Calculated properties

GaAl2P3 [P3m1], neutral P vacancy (next to 4 Al), 24-atom cell, from the pure elements by PBEsol → ΔE<sub>f</sub> 3.9 eV
Pd<sub>2</sub>Co<sub>2</sub>Ti<sub>3</sub>As<sub>4</sub> [Pm, #6], substitutional gold impurity at the palladium site (Au<sub>Pd</sub>) (10-fold site), 1 of 6 replaced by PBEsol → substitution energy E<sub>sub</sub> 0.9 eV
Al<sub>7</sub>Pd<sub>2</sub>Y<sub>3</sub> [R-3m, #166], substitutional silver impurity at the palladium site (Ag<sub>Pd</sub>), 1 of 8 replaced by r2SCAN → DOS near E<sub>F</sub> (about ±0.4 eV) 0.444 states/eV per atom
ZrIn2Al [I4/mmm], (100) surface, 4.1 Å film by HISS (remark: doubtful: it includes the strain energy of another functional's geometry) → surface formation energy 1.4 J m⁻²
(100)-oriented CoLaO<sub>3</sub> surface [Pnma, #62], 5.3 Å slab by HSE06 → electron affinity 3.5 eV
(010)-oriented GaAuS<sub>2</sub> surface [Cc, #9], 12.6 Å slab by HISS (remark: doubtful: it includes the strain energy of another functional's geometry) → surface formation energy 0.3 J m⁻²
(010)-oriented NbTi<sub>5</sub> surface [Amm2, #38], 6.5 Å slab by r2SCAN → theoretical electronic band gap 0.0 eV
TaGaBa<sub>4</sub>O<sub>8</sub> [Cmmm, #65] by BEEF-vdW → formation energy from the elements -2.8 eV atom⁻¹
perovskite ZnGeO<sub>3</sub> [Pnma, #62], substitutional copper impurity at the zinc site (Cu<sub>Zn</sub>), 1 of 8 replaced by SevenNet-0 (machine-learned potential) → substitution energy E<sub>sub</sub> 1.9 eV
Ag<sub>3</sub>PS<sub>4</sub> [Pmn2<sub>1</sub>, #31], substitutional aluminum impurity at the phosphorus site (Al<sub>P</sub>), 1 of 4 replaced by r2SCAN → lattice parameter along the a axis 7.635 Å, b 6.851 Å, c 6.632 Å, mean distance between the dopant and its 4 nearest neighbours 2.239 Å, change in cell volume per atom 1.016 %
Sn2GeSi3N8 [R3m] by HSE12s → theoretical largest gap near E<sub>F</sub> 3.296 eV, theoretical HOMO-LUMO energy gap ΔE<sub>HL</sub> 3.296 eV
SnZrS<sub>2</sub>Te<sub>2</sub> [P3m1, #156], substitutional tungsten impurity at the tin site (W<sub>Sn</sub>) (next to 6 Te), 1 of 8 replaced by rVV10 → DOS near E<sub>F</sub> (about ±0.4 eV) 0.429 states/eV per atom
Pt2PdNi3 [P3m1], (11-20) surface, 5.3 Å film by HSE06 → E<sub>vac</sub> − E<sub>F</sub> 4.6 eV
RhSbS3, Ir substituting for Rh in a sheet, 1 in 8 by PBEsol → substitution energy E<sub>sub</sub> 0.4 eV
MgRhNiIn [F-43m] by PBEsol → compression modulus 138 GPa
(100)-oriented AgNiCaGe surface [P4/nmm, #129], 9.8 Å slab by PBEsol → E<sub>vac</sub> − E<sub>F</sub> 3.4 eV